Calculated properties

When an isolated slab with 8 metal-atom layers built from bulk ferroelectric Pca21 Hf<sub>0.5</sub>Zr<sub>0.5</sub>O<sub>2</sub> in the (011) orientation (polar axis along c, alternating Hf/Zr layers, 1 OH⁻ added to the positive face and 1 H⁺ to the negative face per 1×2 cell (75 Å²)) is calculated with r²SCAN+rVV10 (remark: not checked against measurements), the relaxation of the metal-layer spacing d_5,6 compared with the bulk crystal (first layer on the positive side of the polarization) is -4.8 % and the relaxation of the metal-layer spacing d_6,7 compared with the bulk crystal (first layer on the positive side of the polarization) is 8.3 %.